According to r²SCAN+rVV10, Hf<sub>0.5</sub>Zr<sub>0.5</sub>O<sub>2</sub> (Pca2₁) doped with Ti at 9.38% of the cation sublattice (stress-free, one quasi-random Zr15Hf14Ti3O64 cell, uniform polarization reversal with oxygen crossing the cation planes, through Pbcm) (remark: this method missed its lab check; real films switch at far lower fields) has an intrinsic coercive field from the maximum slope of the switching path, forward of 13.8 MV/cm and an intrinsic E<sub>c</sub> from the steepest slope of the path (backward) of 13.8 MV/cm.
According to HSE06, an O atom (bonded to 2 Si at 1.62 Å with an angle of 121°; 5.1 Å into the amorphous SiO2 from the interface) in a stack of SiO2 on Si(110) (remark: one small model of the interface) has an IAO atomic charge of oxygen in the electronic ground state of -0.93 e.
According to GGA-PBEsol, Al on Ru's site in a stack of amorphous SiO2 between Ru(0001) electrodes with 1.1 more O per nm² (in the electrode's outer plane at interface 1, at a site bonded to 1 O + 9 Ru, 10.5×10¹³ per cm²) (remark: one site in one model) has a Bader effective charge of the Al atom (negative = electrons gained) of 1.75 e.
According to r²SCAN+rVV10//rev-vdW-DF2, CHNH<sub>2</sub>* dissociation to CHNH* + H* on the NiAl(110) surface exposing both Al and Ni (remark: the same calculation in rev-vdW-DF2 missed its lab check) has a forward barrier E<sub>a</sub>,fwd, referenced to the adsorbed reactant of 1.07 eV.
According to LC-ωPBE-D3(BJ)/SMD//B3LYP-D4, the reaction of NH<sub>2</sub>OH, via its O atom, with the SiO<sub>2</sub> cluster model Si(OSiH<sub>3</sub>)<sub>3</sub>-OH that breaks the Si–O bond in aqueous solution (3 further explicit waters, etchant at 1 mol/L, associative path) (remark: this method missed its lab check; in ωB97M-V/SMD it lies below a neighboring minimum, so is no barrier from that side) has a relative Gibbs energy of TS2 (hydrogen transfer, 25 °C, separated reactants as zero) of 67.2 kJ mol⁻¹.
At the LAK on r²SCAN geometries level, an H atom (neighbours Ga at 1.54 Å (which has 3 O); nearest O at 2.62 and 2.85 Å) at an O vacancy holding one H (charge -1; as H on metal; the missing O was bonded to 1 In, 1 Ga and 1 Zn; nearest metals In at 1.7 Å, Zn at 1.8 Å, Ga at 2.3 Å, In at 3.7 Å and In at 4.2 Å) in low-density non-crystalline InGaZnO<sub>4</sub> (mass density 4.75 g/cm³) (remark: such values missed their lab check, which had only other elements; a learned potential made the glass; metals trap two of the electrons, and in HSE06 such forms are almost never as stable as charge +1) shows an electric quadrupole coupling constant C_Q of the ²H nucleus of 0.082 MHz and a quadrupolar asymmetry parameter η<sub>Q</sub> of 0.07.
At the LAK ΔSCF on r²SCAN geometries level, a Zn atom (with a share of the trapped electrons; neighbours O at 2.02, 2.04 and 2.11 Å; nearest metal In at 2.65 Å; 3.28 Å from the defect) at interstitial H (charge -1; as a hydroxyl; nearest metals In at 2.5 Å, Zn at 2.6 Å, In at 2.7 Å, In at 2.9 Å and In at 2.9 Å) in amorphous oxide of In and Zn in the atomic ratio 2:1 (remark: not checked against measurements; a learned potential made the glass; it may ionize in a larger cell; metals trap two of the electrons, and in HSE06 such forms are almost never as stable as charge +1; includes a lasting rearrangement of the glass; without the cell's charged background, about 0.2 eV higher per unit of positive charge) shows a Zn 2p core-level binding energy shift relative to the Zn average in the defect-free film of -0.01 eV.
At the HSE06-D3(BJ)//r²SCAN+rVV10 level, (1,3-cyclohexadiene)(p-cymene)ruthenium adsorbed on a full inhibitor layer of bis(dimethylamino)dimethylsilane (bound by SiMe2(NMe2)2 + H* → SiC4H12N* + C2H7N; 2.1 per nm²) on a-SiO<sub>2</sub> with a surface OH coverage of 4.1 per nm² (1.45 nm² cell) (remark: not checked against measurements; one patch of a glass that a learned potential made; the slab has a lower form) shows a non-dissociative adsorption energy (negative if bound) of -0.85 eV.
According to B2GP-PLYP-D3(BJ)//ωB97X-D3(BJ), the gas-phase dissociative electron attachment e⁻ + PH2(iPr) → PH2⁻ + iPr (remark: not checked against measurements) has a minimum energy thermochemically required for the reaction at 0 K of 1.64 eV.
At the RPBE//r²SCAN+rVV10 level, the etch step *HfF3 + HF(g) → *HfF3-F + H (on 1 O) (HF splitting its H-F bond; once the site has reacted with 3 HF) on amorphous HfO<sub>2</sub> at zero adsorbate coverage (1.19 nm² cell) (remark: not checked against measurements; one patch of a glass that a learned potential made; other bonds change too; the product isn't quite the equation's) shows an E(product) − E(separated reactants) of 0.09 eV.
At the LC-ωPBE-D3(BJ)/SMD//B3LYP-D4 level, H<sub>3</sub>O⁺-assisted hydrolysis of InCl<sub>2</sub>(H<sub>2</sub>O)–PH<sub>2</sub> (a cluster mimicking InP) at the In–P bond in water (3 further explicit waters, etchant at 1 mol/L, hydrolysis) (remark: this method missed its lab check; the change with temperature is unreliable; the metal has fewer neighbors than in many solids, so may react far more easily than its film; the metal may hold too few waters; ωB97M-V's barriers on metals are below measured ones) shows a log10 k (Eyring, per bond, k in s⁻¹, 80 °C, 1 M etchant) of 1.8 and a log10 k (Eyring, per bond, k in s⁻¹, 160 °C, 1 M etchant) of 1.9.
At the PBE0-D3(BJ)/SMD//B3LYP-D4 level, the aqueous cleavage of the Si-N bond of SiCl(OH)2-NHSiH3 (a cluster model of nitride with leftover Cl) by H3PO4 (3 further explicit waters, etchant at 1 mol/L, associative path) (remark: this method missed its lab check) shows a G(reactant complex) − G(separated reactants) at 25 °C of 11.9 kJ mol⁻¹, an activation free energy from the separated reactants to the first transition state (Si–O bond formation) at 25 °C of 40.8 kJ mol⁻¹, a free energy of intermediate 1 (adduct) at 25 °C with respect to the separated reactants of 11.2 kJ mol⁻¹, a ΔG‡ of TS2 (2 H transfers) measured from the separated reactants at 25 °C of 16.2 kJ mol⁻¹, a ΔG(IM2) relative to isolated reactants (adduct, T = 25 °C) of 3.0 kJ mol⁻¹ and a Gibbs energy ΔG of the Si–N bond-breaking transition state TS3 at 25 °C referenced to infinitely separated reactants of 23.1 kJ mol⁻¹.
According to r²SCAN+rVV10, InMe3 adsorbed on fluorinated bixbyite Y2O3(111), with 3.1 bridging F per nm² (coverage 0.52 per nm², intact) has a length of the shortest adsorbate-to-surface C-Y bond of 2.78 angstrom, a length of the shortest adsorbate-to-surface In-O bond of 2.21 angstrom, a largest-magnitude change in In-C bond length on adsorption (signed) of 0.092 angstrom and a largest-magnitude change in C-H bond length on adsorption (signed) of 0.010 angstrom.
At the optB88-vdW//r²SCAN+rVV10 level, the reaction MoO2Br* + H2 → MoHOBr(OH)* on β-Si3N4(0001) with 6.0 OH and 6.0 NH per nm², carrying the product of O-H* + MoO2Br2 → O-MoO2Br* + HBr (1.50 nm² cell) (remark: not checked against measurements; the reference surface relaxed to a lower form; the slab has a lower form) shows an energy of the transition state with respect to the separated reactants of 1.58 eV and a final-state energy with products adsorbed, relative to reactants at infinite separation of 0.39 eV.
According to PBEsol + Boltzmann transport, CsCl-type RuAl(110) exposed to 15.9 oxygen atoms per nm², deposited randomly, post-deposition annealed (mean of 2 samples, 101 Å² surface cell) (remark: the same calculation in r2SCAN missed its lab check on pure metals) has a surface diffuseness 1 − p (0 = fully specular) of 0.674, a dρ/d(1/t) per surface in the thick-film limit, averaged over transport directions of 7.32 μΩ cm nm, a (ρ − ρ<sub>bulk</sub>)·d per surface of a thick film, current parallel to [001] of 4.06 μΩ cm nm and a (ρ − ρ<sub>bulk</sub>)·d per surface of a thick film, current parallel to [1-10] of 10.60 μΩ cm nm.
According to PBEsol ΔSCF on r²SCAN+rVV10 geometries, a C atom (in C4H10Ga; bonded to 3 H and C; one of 2 alike) of reacted GaEt3 (split into C4H10ClGa (with Cl from the slab, with no bond to the surface) and C2H5 (on Si)) on Si(100)-(2×1), with one Cl on each dimer atom (coverage 0.85 per nm²) (remark: its lab check passed, but had no case like this; other products may be lower) has a C 1s core-level binding energy (CLBE, from the surface's pre-adsorption vacuum level, aligned to one measured peak) of 289.50 eV.